| crystal | system | theory | remark | triplet energy relative to the singlet [eV] |
|---|---|---|---|---|
| isolated slab with 8 metal-atom layers built from bulk P42/nmc HfO2 in the (112) orientation | indexed to lattice parameters 3.6, 3.6 and 5.2 Å, peroxo groups on both faces, from 1 added O per 36 Å² cell on each | r2SCAN+rVV10 | not checked against measurements; rough | 3.7 |